First-principles data

crystal & functional & differential O adsorption energy at the final coverage [eV] & average E_ads of O [eV] \\
\hline
oxygen adlayer formed by exposing Rh(111) to 10 langmuirs of O2 at 450 K & BEEF-vdW (VASP) & -1.22 & -1.62 \\
oxygen on a monolayer of Mo on W(110), after 114 L of O2 at 400 K & r2SCAN (VASP, runs: 128) & -3.40 & -4.11 \\